DFT results

formula, system, method, remark, isotropic hyperfine interaction with the ²⁹Si nucleus [MHz], ²⁹Si dipolar hyperfine coupling T (A∥ = a_iso + 2T) [MHz]
Si, "substitutional Nb impurity, charge -1, spin 1, about Td symmetry, nucleus: Si with 3 Si at 2.34 Å and 1 Nb at 2.50 Å, 2.5 Å from the atom with the most spin, mean of 4 alike", r2SCAN on HSE06 geometries, the isotropic part lacks core polarization, 26.2, 0.51